Computed values

[HSE06] ordered MoSe0.75S0.25Te, nanosheet (remark: doubtful: it includes the strain energy of another functional's geometry): energy of mixing from MoSTe and MoSeTe as such sheets = -2.002 meV/atom
[PET-OMAD-S (machine-learned potential)] ordered MoSe0.25S0.75Te, nanosheet (remark: doubtful: the cell and its end members may not have kept one structure): energy of mixing from MoSTe and MoSeTe as such sheets = -1.599 meV/atom
[Stillinger-Weber (force field)] Mo3Se2STe3, nanosheet: energy of mixing from MoSTe and MoSeTe as such sheets = 2.294 meV/atom